Computed values

| formula | system | theory | remark | result |
|---|---|---|---|---|
| amorphous In-Ga-Zn oxide (In:Ga:Zn = 1:4:1) | nearest metal to an H on metal at an O vacancy holding two H (charge 0) | LAK ΔSCF on r²SCAN geometries | not checked against measurements; a learned potential made the glass | average Ga 2p binding energy shift for 4 sites occupied by Ga, with respect to the Ga average in the defect-free film -0.19 eV; lower end of the range of Ga 2p binding-energy shifts ΔE$_{b}$ at 4 Ga sites (zero at the Ga mean of the film without defects) -0.52 eV; E$_{b}$(Ga 2p, highest of 4 Ga sites) − E$_{b}$(Ga 2p, defect-free film mean) -0.02 eV; site-to-site variation (1σ) in the Ga 2p core-level shift across the 4 sites where the atom in question is Ga 0.22 eV |
| bare NiAl(110) | - | RPBE | - | electron work function 4.6 eV |